Relaxed structures from a DFT study of a regular Ge-O bond near the interface of Al2O3 on Ge(001)

They can include metastable forms and reference structures, such as a clean host or a free molecule. Learned potentials proposed many of the starting structures, and made any amorphous part.

A reaction's end (Al52Ge96H6O90), relaxed in r2SCAN:
244
Lattice="11.3521 0 0 0 11.3521 0 0.9681 0.4424 29.8057" pbc="T T T"
O 8.521 8.749 0.082
Ge 5.017 10.575 0.419
Ge 2.06 1.958 0.523
Ge 4.396 4.232 0.482
Ge 7.478 1.425 0.684
Ge 10.593 4.883 0.73
Ge 1.075 6.543 0.811
Ge 7.46 7.446 0.83
Ge 9.877 9.71 0.874
Ge 3.356 0.323 1.892
Ge 5.976 2.938 1.916
Ge 0.298 3.039 1.916
Ge 3.079 5.744 1.955
Ge 5.83 8.803 1.974
Ge 8.85 5.859 2.101
Ge 0.241 8.476 2.072
Ge 8.775 0.07 2.186
Ge 1.756 10.127 3.218
Ge 4.468 7.261 3.332
Ge 10.284 1.56 3.386
Ge 7.34 4.414 3.368
Ge 4.638 1.6 3.501
Ge 1.761 4.311 3.463
Ge 7.335 10.006 3.537
Ge 10.189 7.235 3.623
Ge 0.364 0.142 4.776
Ge 8.802 2.981 4.782
Ge 5.935 5.86 4.779
Ge 3.084 8.689 4.762
Ge 5.985 0.135 4.909
Ge 3.163 2.951 4.904
Ge 0.318 5.752 4.87
Ge 8.771 8.654 4.971
Ge 1.7 7.25 6.238
Ge 4.521 10.058 6.242
Ge 1.735 1.527 6.286
Ge 7.419 1.57 6.273
Ge 4.561 4.434 6.254
Ge 10.218 4.366 6.255
Ge 7.345 7.207 6.303
Ge 10.254 10.113 6.251
Ge 8.843 0.163 7.691
Ge 0.282 2.958 7.672
Ge 5.979 2.998 7.667
Ge 3.132 5.84 7.664
Ge 8.808 5.789 7.673
Ge 0.277 8.653 7.666
Ge 5.937 8.659 7.681
Ge 3.144 11.462 7.69
Ge 4.563 1.554 9.095
Ge 10.241 1.568 9.125
Ge 1.705 4.402 9.084
Ge 7.411 4.38 9.095
Ge 4.535 7.245 9.096
Ge 10.208 7.226 9.105
Ge 1.705 10.06 9.076
Ge 7.387 10.079 9.088
Ge 6.007 0.168 10.533
Ge 3.094 2.941 10.503
Ge 8.805 2.969 10.533
Ge 5.989 5.826 10.457
Ge 11.648 5.819 10.532
Ge 3.098 8.649 10.491
Ge 8.785 8.65 10.524
Ge 11.68 11.494 10.492
Ge 4.565 4.393 11.812
Ge 10.251 4.352 11.944
Ge 7.349 7.214 11.946
Ge 4.51 10.084 11.864
Ge 10.236 10.115 11.874
Ge 1.691 1.523 11.998
Ge 7.433 1.567 12.009
Ge 1.697 7.28 11.962
Ge 3.178 5.788 13.233
Ge 5.927 3.038 13.309
Ge 8.824 5.783 13.319
Ge 5.87 8.673 13.291
Ge 11.557 2.869 13.447
Ge 11.624 8.771 13.351
Ge 3.143 11.434 13.391
Ge 8.956 11.518 13.396
Ge 1.805 4.33 14.615
Ge 7.364 10.095 14.579
Ge 4.642 1.493 14.738
Ge 4.464 7.218 14.741
Ge 10.188 7.31 14.679
Ge 7.441 4.333 14.77
Ge 1.636 10.167 14.921
Ge 10.111 1.639 15.13
Ge 11.758 5.879 15.819
Ge 6.473 0.502 15.957
Ge 6.249 6.069 15.978
Ge 8.554 8.583 16.021
Ge 3.087 2.81 16.089
Ge 2.764 8.357 16.15
Ge 7.927 2.491 16.371
Ge 0.538 0.462 16.554
O 7.458 7.246 16.665
O 1.482 7.058 16.818
O 1.684 1.99 17.038
H 11.04 5.176 16.985
O 6.36 3.124 17.378
O 9.096 9.507 17.374
H 6.045 11.467 17.355
O 3.587 9.074 17.476
O 3.57 3.546 17.639
H 3.444 0.353 17.719
O 5.775 5.846 17.71
H 3.989 0.728 18.067
O 8.696 2.325 18.055
O 11.714 11.021 18.08
O 6.476 9.15 18.201
Al 5.24 4.223 18.389
Al 6.601 7.341 18.541
Al 1.818 3.162 18.559
Al 0.985 6.759 18.584
Al 4.784 9.16 18.696
O 1.685 5.093 18.802
Al 7.039 2.403 18.98
O 11.394 3.067 18.989
Al 8.345 9.367 18.983
O 5.771 1.265 19.241
O 1.263 8.331 19.179
O 10.746 6.207 19.33
O 8.142 7.57 19.383
Al 11.693 9.787 19.373
Al 9.857 2.219 19.538
O 5.067 7.661 19.58
O 6.601 3.948 19.728
O 4.36 4.771 19.823
O 10.06 9.165 19.828
Al 11.181 4.58 20.043
O 4.466 10.365 19.951
O 7.706 10.646 20.052
O 2.482 3.005 20.212
Al 6.023 11.275 20.234
O 8.103 1.879 20.346
Al 2.702 4.921 20.327
Al 9.783 7.436 20.326
O 10.259 0.691 20.552
O 9.752 3.739 20.69
O 1.356 10.694 20.691
Al 5.616 4.419 21.134
O 2.951 6.57 21.079
Al 3.091 10.465 21.094
O 1.053 4.963 21.282
Al 4.523 7.489 21.269
Al 8.546 11.655 21.352
Al 8.394 3.11 21.61
Al 11.615 0.435 21.651
O 5.646 6.115 21.706
O 11.164 7.378 21.72
O 8.77 6.97 21.814
Al 2.718 2.386 21.864
Al 1.394 6.611 21.927
O 3.444 0.646 22.017
O 3.5 8.978 22.011
O 6.263 11.514 22.006
O 4.559 3.29 22.058
O 6.239 8.505 22.114
O 0.96 1.891 22.32
O 7.249 4.2 22.344
Al 7.068 6.97 22.285
O 8.808 1.662 22.576
O 8.499 10.328 22.68
Al 4.899 0.592 23.069
Al 10.033 7.096 23.055
Al 6.756 9.861 23.117
O 11.265 10.882 23.155
O 2.569 3.246 23.493
O 1.716 6.698 23.59
Al 4.29 3.454 23.809
Al 3.844 9.055 23.764
O 5.102 10.368 23.874
Al 0.892 2.686 24.048
O 7.392 6.43 23.955
Al 9.754 10.241 23.978
Al 7.107 4.574 24.104
O 10.379 5.776 24.229
O 9.998 8.445 24.181
O 4.823 1.824 24.317
Al 8.859 1.825 24.289
O 10.288 2.885 24.433
O 4.435 7.588 24.389
O 5.3 4.763 24.526
O 7.368 2.751 24.584
O 2.578 10.006 24.642
Al 1.04 10.904 24.559
Al 12.127 5.914 24.725
O 7.135 9.111 24.842
O 9.019 11.559 25.004
O 1.313 1.225 25.052
O 0.87 4.229 25.184
Al 9.931 4.393 25.396
Al 4.901 6.331 25.439
Al 7.643 7.457 25.376
O 11.21 10.06 25.587
O 8.153 4.706 25.679
Al 10.718 8.246 25.944
Al 5.168 1.465 26.06
O 12.016 6.968 26.144
O 6.572 11.724 26.189
Al 7.298 3.235 26.341
Al 6.417 9.965 26.278
O 9.045 7.629 26.415
Al 3.239 10.134 26.366
O 3.718 0.567 26.459
O 6.34 6.873 26.473
O 2.763 3.083 26.657
O 3.769 5.867 26.719
Al 8.388 11.67 26.744
Al 2.119 1.429 26.757
O 5.647 2.977 26.827
O 8.501 2.139 26.936
Al 0.911 3.828 26.961
O 2.754 8.496 26.966
O 4.874 9.589 26.964
O 10.448 4.046 27.053
O 1.69 10.96 27.23
Al 2.144 6.82 27.272
O 7.911 9.951 27.333
Al 11.261 10.564 27.441
O 11.935 2.155 27.493
Al 3.469 4.334 27.611
O 9.98 11.734 27.586
O 10.713 8.896 27.661
Al 10.138 2.267 27.773
O 1.777 5.074 27.87
Al 8.981 8.657 27.95
Al 6.396 6.815 28.28
Al 3.883 8.605 28.434
O 6.243 5.179 28.875
O 8.003 7.448 28.904
H 5.542 10.534 28.87
O 2.611 1.352 28.995
O 2.552 7.314 28.975
Al 2.134 11.031 28.998
O 5.251 7.782 29.074
H 10.975 5.053 29.164
O 11.77 10.789 29.308
O 9.619 2.596 29.442
O 3.957 3.765 29.367
O 3.297 9.91 29.459
O 7.32 0.747 29.664

A reaction's end (Al52Ge96H6O90), relaxed in r2SCAN:
244
Lattice="11.3521 0 0 0 11.3521 0 0.9681 0.4424 29.8057" pbc="T T T"
O 8.511 8.725 0.076
Ge 4.99 10.572 0.404
Ge 2.035 1.947 0.516
Ge 4.378 4.222 0.49
Ge 7.453 1.415 0.676
Ge 10.558 4.871 0.718
Ge 1.045 6.527 0.81
Ge 7.436 7.432 0.833
Ge 9.862 9.694 0.876
Ge 3.322 0.307 1.887
Ge 5.947 2.918 1.915
Ge 0.255 3.02 1.901
Ge 3.043 5.724 1.956
Ge 5.79 8.789 1.956
Ge 8.814 5.837 2.099
Ge 0.208 8.451 2.077
Ge 8.737 0.048 2.175
Ge 1.712 10.108 3.214
Ge 4.425 7.247 3.323
Ge 10.237 1.541 3.376
Ge 7.298 4.397 3.366
Ge 4.595 1.588 3.496
Ge 1.713 4.291 3.454
Ge 7.288 9.992 3.525
Ge 10.146 7.216 3.62
Ge 0.305 0.113 4.766
Ge 8.749 2.955 4.775
Ge 5.882 5.838 4.771
Ge 3.033 8.667 4.756
Ge 5.931 0.114 4.901
Ge 3.111 2.931 4.896
Ge 0.266 5.727 4.865
Ge 8.718 8.633 4.957
Ge 10.162 4.339 6.242
Ge 1.644 7.226 6.233
Ge 4.46 10.039 6.232
Ge 1.676 1.498 6.26
Ge 7.356 1.549 6.27
Ge 4.502 4.415 6.253
Ge 7.291 7.187 6.284
Ge 10.186 10.088 6.253
Ge 11.574 2.918 7.644
Ge 8.761 0.134 7.694
Ge 5.907 2.968 7.668
Ge 3.067 5.816 7.667
Ge 8.738 5.758 7.652
Ge 5.875 8.632 7.656
Ge 11.562 8.621 7.663
Ge 3.068 11.437 7.674
Ge 4.471 1.523 9.09
Ge 10.171 1.548 9.101
Ge 1.641 4.344 9.062
Ge 7.334 4.368 9.082
Ge 4.476 7.237 9.082
Ge 10.138 7.176 9.092
Ge 1.628 10.043 9.068
Ge 7.286 10.051 9.09
Ge 3.017 2.906 10.519
Ge 8.734 2.949 10.498
Ge 11.574 5.732 10.502
Ge 5.901 5.802 10.451
Ge 3.039 8.645 10.471
Ge 8.696 8.602 10.489
Ge 5.871 11.475 10.544
Ge 11.594 11.48 10.482
Ge 4.491 4.368 11.824
Ge 10.148 10.063 11.821
Ge 7.319 1.565 11.93
Ge 1.663 7.193 11.858
Ge 7.264 7.191 11.936
Ge 1.592 1.491 12.02
Ge 10.172 4.288 11.958
Ge 4.358 10.075 11.952
Ge 3.083 5.75 13.241
Ge 11.588 8.656 13.182
Ge 5.875 3.018 13.299
Ge 8.733 5.736 13.296
Ge 5.753 8.614 13.301
Ge 8.763 11.449 13.27
Ge 11.467 2.8 13.503
Ge 2.968 11.446 13.523
Ge 1.698 4.328 14.65
Ge 10.151 7.296 14.558
Ge 7.171 10.139 14.551
Ge 4.503 1.602 14.762
Ge 7.423 4.284 14.788
Ge 4.42 7.139 14.78
Ge 1.373 9.952 14.913
Ge 9.891 1.395 15.066
Ge 11.693 5.95 15.829
Ge 8.543 8.651 15.82
Ge 6.302 0.543 15.967
Ge 6.277 6.068 16.008
Ge 2.755 8.34 16.149
Ge 3.276 3.192 16.157
Ge 7.941 2.401 16.409
H 11.461 2.925 16.514
O 7.522 7.367 16.553
Ge 10.887 10.822 16.555
H 10.87 3.159 16.899
O 4.279 4.395 16.927
O 1.435 7.096 16.852
H 10.935 5.359 17.029
O 9.303 9.649 17.184
H 5.769 11.442 17.311
O 2.29 2.394 17.379
O 6.555 3.148 17.438
O 3.631 9.103 17.433
O 6.123 5.943 17.804
O 8.783 2.213 18.111
O 11.674 10.831 18.091
O 6.602 9.251 18.161
Al 5.447 4.368 18.324
Al 6.731 7.457 18.529
Al 1.026 6.696 18.606
Al 4.863 9.233 18.622
Al 1.686 3.201 18.753
O 1.792 5.071 18.783
Al 8.479 9.456 18.942
Al 7.109 2.416 19.025
O 5.83 1.289 19.235
O 11.34 3.105 19.176
O 8.28 7.669 19.309
O 1.345 8.228 19.305
O 10.773 6.183 19.375
O 5.173 7.756 19.542
Al 11.81 9.709 19.454
Al 9.839 2.209 19.649
O 4.43 4.722 19.742
O 6.714 3.978 19.765
O 10.139 9.185 19.806
O 4.515 10.408 19.901
O 7.79 10.672 20.043
Al 11.111 4.611 20.217
Al 6.088 11.294 20.207
O 2.514 3.06 20.299
Al 2.795 4.941 20.321
Al 9.839 7.465 20.33
O 8.118 1.883 20.423
O 10.278 0.696 20.63
O 1.416 10.703 20.706
O 9.721 3.759 20.85
Al 5.651 4.421 21.112
O 3.052 6.573 21.087
Al 3.168 10.499 21.078
Al 4.612 7.535 21.23
O 1.101 5.03 21.287
Al 8.556 11.652 21.418
O 5.702 6.129 21.641
Al 11.659 0.433 21.685
Al 8.36 3.097 21.707
O 11.201 7.421 21.726
O 8.807 6.977 21.794
Al 2.767 2.405 21.916
Al 1.464 6.677 21.904
O 3.507 0.667 22.017
O 3.561 9.005 21.989
O 6.321 11.504 21.99
O 4.574 3.334 22.072
O 6.278 8.494 22.116
Al 7.108 6.952 22.286
O 1.007 1.887 22.355
O 7.224 4.208 22.396
O 8.79 1.643 22.651
O 8.531 10.303 22.708
Al 4.962 0.597 23.066
Al 10.064 7.105 23.053
Al 6.792 9.838 23.137
O 11.301 10.872 23.176
O 2.608 3.243 23.544
O 1.74 6.736 23.581
Al 4.331 3.465 23.831
Al 3.873 9.065 23.756
O 5.142 10.37 23.866
O 7.429 6.433 23.958
Al 9.79 10.236 24.008
Al 0.925 2.682 24.084
Al 7.121 4.587 24.145
O 10.407 5.773 24.214
O 10.019 8.439 24.195
O 4.873 1.826 24.316
Al 8.88 1.823 24.36
O 4.458 7.601 24.393
O 10.313 2.882 24.461
O 7.389 2.767 24.616
O 5.319 4.781 24.558
O 2.61 10.01 24.644
Al 1.07 10.904 24.585
Al 0.806 5.923 24.706
O 7.153 9.098 24.858
O 9.044 11.542 25.035
O 1.333 1.222 25.086
O 0.889 4.242 25.193
Al 9.959 4.404 25.405
Al 7.665 7.447 25.392
Al 4.904 6.347 25.456
O 11.228 10.054 25.598
O 8.177 4.722 25.707
Al 10.735 8.238 25.956
Al 5.197 1.459 26.068
O 12.033 6.964 26.137
O 6.595 11.711 26.202
Al 6.437 9.953 26.295
Al 7.322 3.244 26.369
O 9.066 7.616 26.428
Al 3.262 10.132 26.373
O 3.74 0.568 26.463
O 6.35 6.872 26.48
O 2.771 3.089 26.678
O 3.77 5.875 26.73
Al 2.144 1.429 26.801
O 5.673 2.965 26.844
Al 8.405 11.653 26.77
O 8.534 2.13 26.917
Al 0.922 3.831 26.972
O 2.765 8.496 26.971
O 4.89 9.581 26.969
O 10.464 4.05 27.064
O 1.706 10.95 27.239
Al 2.145 6.824 27.277
O 7.928 9.935 27.349
O 11.945 2.159 27.513
Al 11.275 10.556 27.455
Al 3.467 4.345 27.629
O 9.994 11.726 27.613
O 10.73 8.887 27.671
Al 10.152 2.265 27.786
O 1.779 5.081 27.883
Al 8.998 8.639 27.969
Al 6.393 6.804 28.287
Al 3.881 8.595 28.449
H 5.524 10.542 28.848
O 6.219 5.167 28.875
O 8 7.426 28.903
O 2.622 1.337 28.972
O 2.536 7.321 28.98
Al 2.141 11.014 29.011
H 10.943 5.053 29.148
O 5.248 7.771 29.081
O 11.777 10.775 29.322
O 9.592 2.599 29.44
O 3.942 3.757 29.374
O 3.306 9.901 29.476
O 7.296 0.743 29.645

A reaction's end (Al52Ge96H6O90), relaxed in r2SCAN:
244
Lattice="11.3521 0 0 0 11.3521 0 0.9681 0.4424 29.8057" pbc="T T T"
O 8.506 8.727 0.08
Ge 5.002 10.56 0.409
Ge 2.043 1.943 0.515
Ge 4.383 4.217 0.481
Ge 7.458 1.407 0.682
Ge 10.572 4.863 0.723
Ge 1.054 6.522 0.811
Ge 7.442 7.426 0.836
Ge 9.862 9.689 0.877
Ge 3.336 0.302 1.883
Ge 5.956 2.916 1.911
Ge 0.273 3.016 1.906
Ge 3.058 5.723 1.95
Ge 5.807 8.785 1.967
Ge 8.83 5.834 2.099
Ge 0.22 8.45 2.071
Ge 8.751 0.047 2.179
Ge 1.734 10.1 3.207
Ge 4.444 7.239 3.324
Ge 10.259 1.535 3.376
Ge 7.318 4.39 3.361
Ge 4.615 1.58 3.492
Ge 1.738 4.287 3.453
Ge 7.311 9.986 3.53
Ge 10.168 7.212 3.619
Ge 0.336 0.108 4.758
Ge 8.775 2.953 4.772
Ge 5.909 5.833 4.768
Ge 3.057 8.663 4.753
Ge 5.957 0.113 4.9
Ge 3.138 2.928 4.893
Ge 0.293 5.725 4.862
Ge 8.747 8.631 4.959
Ge 10.193 4.335 6.239
Ge 4.536 4.409 6.247
Ge 1.675 7.221 6.231
Ge 4.491 10.033 6.227
Ge 10.225 10.084 6.244
Ge 1.708 1.49 6.255
Ge 7.39 1.545 6.267
Ge 7.322 7.18 6.282
Ge 0.258 2.911 7.636
Ge 8.777 5.759 7.65
Ge 8.809 0.133 7.683
Ge 5.947 2.969 7.663
Ge 3.106 5.811 7.659
Ge 5.909 8.629 7.652
Ge 11.599 8.619 7.659
Ge 3.109 11.435 7.671
Ge 1.683 4.333 9.047
Ge 4.522 1.519 9.084
Ge 10.214 1.544 9.103
Ge 7.379 4.365 9.08
Ge 4.516 7.228 9.077
Ge 10.178 7.179 9.09
Ge 1.673 10.038 9.06
Ge 7.343 10.044 9.069
Ge 5.954 5.803 10.449
Ge 3.065 2.902 10.507
Ge 8.783 2.954 10.501
Ge 11.62 5.725 10.481
Ge 3.086 8.641 10.464
Ge 8.738 8.606 10.492
Ge 5.955 11.48 10.518
Ge 11.642 11.469 10.477
Ge 4.541 4.363 11.812
Ge 1.7 7.182 11.84
Ge 10.185 10.071 11.826
Ge 7.39 1.556 11.939
Ge 7.313 7.188 11.944
Ge 4.462 10.069 11.895
Ge 1.648 1.485 12.005
Ge 10.224 4.304 11.952
Ge 3.148 5.764 13.222
Ge 11.587 8.603 13.162
Ge 5.935 3.02 13.291
Ge 8.789 5.745 13.313
Ge 5.819 8.63 13.306
Ge 8.857 11.486 13.309
Ge 3.078 11.417 13.438
Ge 11.5 2.792 13.479
Ge 1.722 4.339 14.592
Ge 10.158 7.311 14.624
Ge 7.276 10.128 14.551
Ge 4.591 1.554 14.739
Ge 1.566 9.867 14.734
Ge 7.468 4.284 14.798
Ge 4.494 7.121 14.782
Ge 10.031 1.433 15.097
Ge 11.707 5.906 15.817
Ge 8.58 8.687 15.939
Ge 6.393 0.52 15.964
Ge 3.388 3.266 16.024
Ge 6.348 6.079 16.024
H 1.51 0.921 16.114
Ge 2.783 8.274 16.13
Ge 11.662 11.264 16.299
Ge 7.974 2.412 16.406
O 7.532 7.357 16.561
O 1.432 7.066 16.84
O 4.229 4.423 16.97
H 10.997 5.198 16.989
H 1.936 1.652 17.085
O 9.126 9.584 17.324
H 5.876 11.463 17.327
O 6.509 3.136 17.425
O 3.53 9.118 17.439
O 2.38 2.466 17.456
O 6.106 5.949 17.817
O 11.771 10.859 18.001
O 8.745 2.234 18.109
O 6.461 9.222 18.179
Al 5.446 4.374 18.338
Al 0.999 6.727 18.602
Al 6.656 7.468 18.588
Al 4.752 9.196 18.646
Al 1.643 3.302 18.811
O 1.799 5.11 18.788
Al 7.06 2.394 19.01
Al 8.441 9.446 18.956
O 11.293 3.15 19.091
O 5.778 1.273 19.236
O 1.319 8.254 19.292
O 10.737 6.211 19.355
O 8.197 7.677 19.39
Al 11.771 9.743 19.366
Al 9.803 2.212 19.619
O 5.072 7.724 19.574
O 4.408 4.72 19.749
O 6.687 3.96 19.77
O 10.121 9.202 19.817
O 4.44 10.402 19.907
O 7.733 10.657 20.05
Al 11.043 4.646 20.201
Al 6.031 11.264 20.197
O 2.477 3.08 20.316
Al 9.804 7.494 20.341
O 8.08 1.868 20.405
Al 2.787 4.968 20.351
O 10.252 0.709 20.601
O 1.369 10.714 20.681
O 9.689 3.743 20.821
Al 5.628 4.413 21.122
O 3.024 6.569 21.136
Al 3.106 10.492 21.087
O 1.049 5.043 21.261
Al 4.581 7.536 21.278
Al 8.521 11.644 21.396
Al 11.62 0.428 21.671
Al 8.32 3.084 21.684
O 5.678 6.12 21.654
O 11.167 7.423 21.731
O 8.784 6.968 21.811
Al 2.728 2.399 21.927
Al 1.42 6.68 21.915
O 3.456 0.663 22.027
O 3.513 9.008 22.009
O 6.265 11.487 21.986
O 4.537 3.334 22.074
O 6.233 8.485 22.123
O 0.966 1.887 22.348
Al 7.084 6.949 22.288
O 7.198 4.194 22.395
O 8.759 1.637 22.634
O 8.495 10.304 22.7
Al 4.918 0.587 23.067
Al 10.039 7.101 23.064
Al 6.754 9.842 23.131
O 11.266 10.873 23.169
O 2.571 3.242 23.545
O 1.695 6.731 23.59
Al 4.297 3.463 23.834
Al 3.838 9.064 23.769
O 5.108 10.367 23.879
O 7.398 6.428 23.962
Al 9.754 10.234 24
Al 0.886 2.678 24.082
Al 7.094 4.58 24.145
O 10.376 5.77 24.225
O 9.991 8.44 24.198
O 4.842 1.824 24.313
Al 8.85 1.818 24.343
O 4.427 7.591 24.383
O 10.282 2.878 24.455
O 7.364 2.759 24.619
O 5.292 4.775 24.555
O 2.577 10.009 24.649
Al 1.037 10.902 24.579
Al 12.124 5.918 24.721
O 7.128 9.098 24.852
O 9.016 11.543 25.029
O 1.304 1.22 25.08
O 0.857 4.235 25.195
Al 9.93 4.395 25.409
Al 7.643 7.449 25.389
Al 4.885 6.345 25.452
O 11.204 10.053 25.599
O 8.15 4.714 25.708
Al 10.712 8.239 25.958
Al 5.172 1.458 26.064
O 12.008 6.961 26.147
O 6.571 11.713 26.201
Al 6.414 9.954 26.29
Al 7.297 3.239 26.373
O 9.043 7.618 26.429
Al 3.236 10.132 26.375
O 3.717 0.566 26.458
O 6.329 6.874 26.477
O 2.752 3.085 26.668
O 3.753 5.871 26.726
Al 2.121 1.426 26.79
O 5.644 2.966 26.841
Al 8.382 11.655 26.77
O 8.504 2.129 26.935
Al 0.903 3.827 26.974
O 2.746 8.491 26.968
O 4.868 9.58 26.966
O 10.442 4.043 27.066
O 1.687 10.951 27.238
Al 2.13 6.819 27.278
O 7.906 9.936 27.346
O 11.928 2.155 27.51
Al 11.257 10.555 27.454
Al 3.456 4.337 27.622
O 9.975 11.725 27.606
O 10.71 8.887 27.672
Al 10.134 2.261 27.787
O 1.766 5.075 27.881
Al 8.978 8.642 27.969
Al 6.385 6.803 28.285
Al 3.87 8.593 28.442
O 6.222 5.163 28.867
O 7.991 7.428 28.907
H 5.532 10.52 28.86
O 2.609 1.338 28.975
O 2.533 7.314 28.978
Al 2.128 11.017 29.008
O 5.238 7.768 29.077
H 10.951 5.041 29.157
O 11.764 10.776 29.318
O 9.597 2.593 29.447
O 3.941 3.755 29.368
O 3.294 9.901 29.466
O 7.306 0.732 29.648
